Simulation summary

An O atom (bonded to 2 Ga and 2 Zn; to 1 Ga and 2 Zn without the defect; 3.82 Å from the defect) at an O vacancy (charge +2; the missing O was bonded to 1 In, 2 Ga and 1 Zn; nearest metals Ga at 1.9 Å, Ga at 2.0 Å, Zn at 2.1 Å, In at 2.5 Å and Zn at 3.7 Å) in amorphous InGaZnO4 with a low mass density of 5.24 g cm⁻³ was studied in r²SCAN (remark: such values missed their lab check; a learned potential made the glass; includes a lasting rearrangement of the glass; the sign means little, as η is near 1), where its ¹⁷O C_Q equals 1.80 MHz and its quadrupolar asymmetry parameter ηQ equals 0.92.
Within r²SCAN, an O atom (bonded to 1 In and 2 Ga; 3.70 Å from the defect) at an O vacancy (charge +2; the missing O was bonded to 1 Ga and 2 Zn; nearest metals Zn at 2.0 Å, Ga at 2.1 Å, Zn at 2.3 Å, In at 3.5 Å and Ga at 3.6 Å) in amorphous mixed oxide of indium, gallium and zinc in the atomic proportions 4:2:3 (remark: such values missed their lab check; a learned potential made the glass) is found to have a ¹⁷O C_Q of 4.55 MHz and a quadrupolar asymmetry parameter ηQ of 0.40.
An O atom (neighbours Ga at 1.84 Å (which has 4 O), Ga at 2.01 Å (5 O), In at 2.08 Å (6 O); 2.77 Å from the defect) at an O vacancy (charge +2; the missing O was bonded to 2 In and 1 Ga; nearest metals In at 2.1 Å, In at 2.4 Å, Ga at 2.6 Å, Ga at 3.6 Å and In at 3.7 Å) in amorphous ternary oxide containing indium and gallium in a mole ratio of 1 to 1 was studied in HSE06 on r²SCAN geometries (remark: such values missed their lab check; a learned potential made the glass; includes a lasting rearrangement of the glass), where its ¹⁷O C_Q equals -3.22 MHz and its quadrupolar asymmetry parameter ηQ equals 0.64.
An O atom (bonded to 3 In; 2.55 Å from the defect) at interstitial H (charge -1; as H on metal; nearest metals In at 1.8 Å, In at 2.2 Å, In at 2.5 Å, In at 3.0 Å and In at 3.2 Å) in amorphous ternary oxide containing indium and gallium in a mole ratio of 2 to 1 was studied in LAK on r²SCAN geometries (remark: such values missed their lab check; a learned potential made the glass; usually not the lowest form at this charge; includes a lasting rearrangement of the glass), where its ¹⁷O C_Q equals -4.56 MHz.
An O atom (bonded to 1 In and 2 Ga; 3.19 Å from the defect) at an O vacancy (charge +2; the missing O was bonded to 2 In and 1 Ga; nearest metals In at 2.0 Å, In at 2.4 Å, Ga at 2.6 Å, Ga at 3.0 Å and Ga at 3.4 Å) in amorphous mixed oxide of indium, gallium and zinc in the atomic proportions 3:2:1 was studied in HSE06 on r²SCAN geometries (remark: such values missed their lab check; a learned potential made the glass), where its ¹⁷O C_Q equals 5.84 MHz.
An O atom (bonded to 2 In and 2 Zn at 1.93 to 2.20 Å) in amorphous mixed oxide of indium, gallium and zinc in the atomic proportions 5:1:3 (defect-free, quenched sample 2) was studied in LAK on r²SCAN geometries (remark: such values missed their lab check; a learned potential made the glass), where its ¹⁷O C_Q equals -3.45 MHz.
An O atom (bonded to 2 Ga and 1 Zn; 3.11 Å from the defect) at interstitial H (charge -1; as H on metal; nearest metals Zn at 1.6 Å, Zn at 1.7 Å, Zn at 2.9 Å, Ga at 3.0 Å and Zn at 3.2 Å) in amorphous Ga-Zn oxide (Ga:Zn = 1:2) was studied in r²SCAN (remark: such values missed their lab check; a learned potential made the glass; usually not the lowest form at this charge; the sign means little, as η is near 1), where its ¹⁷O C_Q equals 5.20 MHz and its quadrupolar asymmetry parameter ηQ equals 0.97.
An O atom (bonded to 2 In, 1 Ga and 1 Zn; 3.75 Å from the defect) at interstitial H (charge -1; as a hydroxyl; nearest metals Zn at 2.5 Å, Zn at 2.5 Å, Zn at 2.5 Å, Ga at 3.2 Å and Ga at 3.2 Å) in amorphous mixed oxide of indium, gallium and zinc in the atomic proportions 1:2:1 was studied in r²SCAN (remark: such values missed their lab check; a learned potential made the glass; metals trap two of the electrons, and in HSE06 such forms are almost never as stable as charge +1; includes a lasting rearrangement of the glass), where its ¹⁷O C_Q equals 2.24 MHz and its quadrupolar asymmetry parameter ηQ equals 0.53.